Computed values

According to DFT-r2SCAN, SrPb(OH)<sub>2</sub>Br<sub>2</sub> in Cm has a C11 of 53.3 GPa, a C12 of 22.3 GPa, a C13 of 20.7 GPa, a C22 of 60.9 GPa, a C23 of 17.9 GPa and a C33 of 38.7 GPa.
At the DFT-r2SCAN level, La<sub>3</sub>AgZn<sub>8</sub> in R3m shows a C11 of 80.7 GPa, a C12 of 52.0 GPa, a C13 of 54.7 GPa, a C33 of 77.1 GPa, a C44 of 12.0 GPa and a C14 of -5.6 GPa.